Calculations on the recoil ejection of SiCl(NH2) from the surface of a-Si3N4 with NH2 and NH (reconstructed) + 3.4 HCl nm⁻² (recoil: 17.62 eV to whole SiCl(NH2), direction: outward normal, Si-N bonds to surface: 2, depth of group's Si below highest atom: 1.89 Å, cell: 1.16 nm², temperature: 0 K, one trajectory) with r2SCAN molecular dynamics (remark: a learned potential made the glass) yield a restoring force on the SiCl(NH2) group at t = 92.47 fs of 0.20 eV/Å, a restoring force on the SiCl(NH2) group at t = 110.47 fs of 0.07 eV/Å and a restoring force on the SiCl(NH2) group at t = 127.6 fs of 0.03 eV/Å.